{"compound": "gaseous AlH(NCO)⁻", "system": "singlet, anion of: hydrido(isocyanato)aluminium", "method": "ωB97X-D3(BJ)", "ZPVE [eV]": 0.482, "lowest harmonic vibrational frequency [1/cm]": 77, "harmonic wavenumber of the highest-frequency mode [1/cm]": 2320}
{"compound": "amorphous In-Ga-Zn-O (In:Ga:Zn = 1:1:4)", "system": "Zn atom (with a share of the trapped electrons; neighbours O at 1.93 and 2.03 Å; nearest metal Zn at 2.42 Å; 1.53 Å from the defect) at an O vacancy (charge 0; the missing O was bonded to 1 In and 3 Zn; nearest metals Zn at 1.5 Å, Zn at 1.7 Å, Zn at 1.8 Å, In at 2.3 Å and Zn at 3.3 Å)", "method": "LAK ΔSCF on r2SCAN geometries", "remark": "not checked against measurements; a learned potential made the glass", "Zn 2p chemical shift in binding energy, referenced to the average of all Zn sites in the defect-free film [eV]": 0.80}
{"compound": "the reactant complex of the gas-phase oxidative addition Ir(MeCp) + CH3CH2I → Ir(C2H5)(MeCp)I", "system": "triplet", "method": "ωB97X-D3(BJ)", "ΔS with respect to the free reactants at 298 K and 1 bar [J/(mol K)]": -163.1, "net charge of the first reactant fragment from Hirshfeld population analysis [e]": -0.20, "sum of atomic spin populations over the first reactant": 1.83}
{"compound": "phosphosilicate glass (PSG) with P:Si = 1:8 (Si32P4O74 model)", "system": "reaction Si-O + NH3 → Si-NH2 + H-O of one molecule with one Si-O bond, single typical site, bond length 1.6 Å, target Si coordination: 4 O, leaving O coordination: 2 Si, bond angle at O: 161°, evaluated for the reaction product", "method": "r2SCAN+rVV10", "remark": "the glass is a bond-switching model; other bonds change too; the attacked bond doesn't fully break", "atoms-in-molecules (AIM) charge on the Si undergoing attack [e]": 3.25, "Bader charge of the leaving oxygen [e]": -1.49, "AIM charge on the nitrogen atom from the reactant molecule [e]": -1.62, "Bader charge of the transferred hydrogen [e]": 0.66}